{"formula": "bare Mo(110)", "case": "band of the symmetric Si-F stretch of F bonded to Mo and Si (one mode per cell) at the reacting site before the step F* + SiF3* → SiF4 (earlier: SiF4 dissociates at its bond to F), 1.1 nm² cell", "xc": "rev-vdW-DF2", "remark": "such values missed their lab check in r2SCAN+rVV10", "harmonic wavenumber [cm-1]": 638}
{"formula": "hydroxylated monoclinic HfO2(-111), with 2.3 terminal OH and 2.3 bridging OH per nm²", "case": "band of the antisymmetric Hf-O stretch of O bonded to three Hf and Ti (mixed with the Hf-O stretch of O bonded to Hf and Ti; Ti-O stretch of O bonded to three Hf and Ti; one mode per cell) at the reacting site after the step O-H* + TiCl4 → O-TiCl3* + HCl, 1.3 nm² cell", "xc": "DFT (PBEsol)", "remark": "such values missed their lab check in r2SCAN+rVV10; the product may have lower forms; less sure, as it couples to atoms that were held", "harmonic wavenumber [cm-1]": 519}
{"formula": "zinc-blende SiGe", "sg": "F-43m", "case": "complex of B substituting for Ge and a Si monovacancy, an ordered alloy, charge -1, C3v symmetry, local vibrational mode: the 3rd highest of 3, 2-fold degenerate, in a phonon gap", "xc": "r2SCAN meta-GGA", "remark": "its lab check passed, but had no case like this; the ground state's spin is unsure; a nearby empty level may soften the modes too much; another spin is lower in r2SCAN", "harmonic wavenumber [cm-1]": 272, "harmonic wavenumber (64-site cell, one k-point) [cm-1]": 272, "harmonic wavenumber (¹⁰B in place of ¹¹B at the defect's B) [cm-1]": 274}
{"formula": "SiO2(101) (α-cristobalite, 4.9 single silanols/nm²)", "case": "band of the Si-O stretch of OH bonded to Hf and Si (one mode per cell) at the reacting site after the step O-H* + HfI4 → O-HfI3* + HI, 1.6 nm² supercell", "xc": "DFT (PBEsol)", "remark": "such values missed their lab check in r2SCAN+rVV10; the product may have lower forms; less sure, as it couples to atoms that were held", "harmonic wavenumber [cm-1]": 796}
{"formula": "bare GaN(10-10)", "case": "band of the antisymmetric N-C stretch of CH3 bonded to N (one mode per cell) at the reacting site after the step SiMe3(NMe2) → SiMe3* + NMe2*, 1.0 nm² cell", "xc": "rev-vdW-DF2", "remark": "the product may have lower forms", "harmonic wavenumber [cm-1]": 1156}
{"formula": "zinc-blende ZnSe", "case": "complex of Al substituting for Zn and an interstitial H atom, charge 0, C3v symmetry, local vibrational mode: the 3rd highest of 3, 2-fold degenerate", "xc": "RPBE at r2SCAN's lattice", "harmonic wavenumber (64-site cell, one k-point) [cm-1]": 346}
{"formula": "Si(001)-(2×1):H surface", "case": "band of the Si-H stretch of SiH bonded to two Si and Sn (one mode per cell) at the reacting site before the step H* + H* → H2(g) (at neighbouring atoms of two dimers in one row (Si-H and Sn-H)), 2.4 nm² supercell", "xc": "rev-vdW-DF2", "harmonic wavenumber [cm-1]": 2083}
{"formula": "β-Si3N4(0001) with 6.0 NH2 and 6.0 NH per nm²", "case": "band of the scissor of NH2 bonded to Si (mixed with the scissor of NH2 bonded to Hf; 3 modes per cell) at the reacting site before the step N-H* + N-Hf(NH2)3* → (N)2Hf(NH2)2* + NH3 (earlier: HfCl4 binds at N-H and loses Cl as HCl, then NH3 replaces the grafted group's Cl with NH2, releasing HCl (three times)), 1.5 nm² cell", "xc": "DFT (PBEsol)", "remark": "such values missed their lab check in r2SCAN+rVV10", "harmonic wavenumber (intensity-weighted mean) [cm-1]": 1507}
{"formula": "2H-AlN", "case": "complex of B substituting for Al and Zr substituting for Al, charge -1, Cs symmetry, local vibrational mode: the 2nd highest of 2", "xc": "r2SCAN meta-GGA", "remark": "may lie within the host's longitudinal optical band", "harmonic wavenumber [cm-1]": 943, "harmonic wavenumber (¹⁰B in place of ¹¹B at the defect's B) [cm-1]": 969}
{"formula": "zinc-blende GaAs", "sg": "F-43m", "case": "As on Ga's site next to Be on Ga's site, charge 0, Cs symmetry, local vibrational mode: the highest of 3", "xc": "PBEsol at r2SCAN's lattice", "harmonic wavenumber (64-site cell, one k-point) [cm-1]": 474}
{"formula": "Ir(111) with no preadsorbed species", "case": "band of the skeletal bend at N bonded to two C, Ir and Ti (mixed with the symmetric Ti-N stretch of N bonded to two C, Ir and Ti; rock of CH3 bonded to N; the higher in wavenumber of 2 such; one mode per cell) at the reacting site after the step Ti(NMe2)4 → Ti(NMe2)3* + NMe2*, 1.0 nm² supercell", "xc": "DFT (PBEsol)", "remark": "such values missed their lab check in r2SCAN+rVV10; the product may have lower forms", "harmonic wavenumber [cm-1]": 516}
{"formula": "clean Ge(100)-p(2×2) with buckled dimers", "case": "band of the antisymmetric C-H stretch of CH2 bonded to C and N (the higher in wavenumber of 2 such; 2 modes per cell) at the reacting site after the step Hf(NEtMe)4 → Hf(NEtMe)3* + NEtMe*, 1.3 nm² supercell", "xc": "DFT (PBEsol)", "remark": "another conformer than in r2SCAN+rVV10; the product may have lower forms", "harmonic wavenumber (intensity-weighted mean) [cm-1]": 2928}
{"formula": "amorphous InGaZnO4 surface model (OH coverage = 6.9 nm⁻²)", "case": "band of the bend of OH bonded to Ga and In (mixed with the C-C stretch of CH3 bonded to C; the higher in wavenumber of 2 such; 2 modes per cell) at the reacting site after the step O-H* + Si(OEt)4 → O-Si(OEt)3* + EtOH, 1.2 nm² supercell", "xc": "r2SCAN+rVV10", "remark": "such values missed their lab check in r2SCAN+rVV10; one small patch, and a learned potential made the glass; the product may have lower forms", "harmonic wavenumber (intensity-weighted mean) [cm-1]": 953, "harmonic wavenumber with D in place of H [cm-1]": 761}
{"formula": "4H-SiC(0001), with one H on each top Si atom", "case": "band of the antisymmetric C-H stretch of CH3 bonded to N (the 3rd highest in wavenumber of 3 such; 6 modes per cell) at the reacting site after the step Si-H* + Hf(NMe2)4 → Si-Hf(NMe2)3* + HNMe2, 1.0 nm² cell", "xc": "r2SCAN+rVV10", "remark": "the product may have lower forms", "harmonic wavenumber (intensity-weighted mean) [cm-1]": 2986, "anharmonic wavenumber (Morse estimate) [cm-1]": 2854, "harmonic wavenumber with D in place of H [cm-1]": 2211}
{"formula": "Ru(0001) with no preadsorbed species", "case": "band of the skeletal bend at N bonded to two C and two Ru (mixed with the rock of CH3 bonded to N; symmetric Ru-N stretch of N bonded to two C and two Ru; the higher in wavenumber of 2 such; one mode per cell) at the reacting site after the step SiMe3* → SiMe2* + Me* (earlier: SiMe3(NMe2) dissociates at its bond to NMe2), 1.0 nm² supercell", "xc": "DFT (PBEsol)", "remark": "such values missed their lab check in r2SCAN+rVV10; the product may have lower forms", "harmonic wavenumber [cm-1]": 504}
{"formula": "zinc-blende CdTe", "case": "complex of Cl substituting for Te and an interstitial H atom, charge 0, Cs symmetry, local vibrational mode: the 2nd highest of 4, a bend or wag of H across its bonds to Cd and Cd", "xc": "HSE06 at r2SCAN's lattice", "harmonic wavenumber (64-site cell, one k-point) [cm-1]": 595}